Ca₃Ac₂Sb₃O₁₄ in No. 12 | HSE | calculated bandgap 0.0 eV
ferrous disulfide in No. 12 | HSE | calculated bandgap 1.8 eV
Zr₂Zn₂Ga in No. 127 | r²SCAN | calculated bandgap 0.0 eV
CsMoH₂Cl₈ in No. 2 | HSE | calculated bandgap 1.5 eV
SrLaMnSnO₆ in No. 1 | HSE | calculated bandgap 2.2 eV
Sc2CuAl in P4/mmm | r²SCAN | calculated bandgap 0.0 eV
Zr₈Pd₃In in No. 123 | r²SCAN | calculated bandgap 0.0 eV
NaAgCuF5 in C2/c | HSE | calculated bandgap 1.0 eV
CsHo(SeO₄)₂ in No. 147 | HSE (remark: 4f levels left out) | calculated bandgap 6.2 eV
Rb₂YPuO₆ in No. 225 | HSE | calculated bandgap 3.1 eV
Dy₃GaO₆ in No. 36 | r²SCAN (remark: 4f levels left out) | calculated bandgap 4.3 eV
Ti₂TaZnC in No. 123 | r²SCAN | calculated bandgap 0.0 eV
TeSe₂ in No. 4 | HSE | calculated bandgap 1.4 eV
Ba₂AlS₄ in No. 11 | HSE | calculated bandgap 0.0 eV
Mn₃RhIr₁₂ in No. 123 | r²SCAN | calculated bandgap 0.0 eV
Mg₃NiAl₃Si₂ in No. 189 | r²SCAN | calculated bandgap 0.0 eV